Computed values

triclinic PbRb4O4 (space group P-1)
functional: r²SCAN
distance to the next valence band: 0.00 eV